With rev-vdW-DF2, we obtain for the band of the symmetric Si-O stretch of O bonded to two Si (mixed with the symmetric Si-C stretch of CH3 bonded to Si; motion of the slab's own bonds; one mode per cell) at the reacting site after the step O-H* + SiMe2(NMe2)2 → O-SiMe2(NMe2)* + HNMe2 on α-cristobalite SiO2(101) with 4.9 single silanols per nm² (1.6 nm² cell) (remark: the product may have lower forms) a mean bond distance of the stretching bonds of 1.640 Å.